crystal; symmetry; case; functional; chemical ordering energy from a cluster expansion fitted to a machine-learning potential [meV per atom]
YCa2Te3; P4/nmm; pair: Ca Y; PET-MAD, in a cluster expansion on structures that the potential relaxed and DFT didn't; 22